First-principles data

- ordered Hf0.5Ti0.5N in #129: DFT (PBE) lowest optical phonon at the zone centre (negative if imaginary) 113.0 cm⁻¹
- ordered Ge0.875Sn0.125 in #156, -1.5% biaxial strain in the (0001) plane: DFT (PBE) lowest optical phonon at the zone centre (negative if imaginary) 39.53 cm⁻¹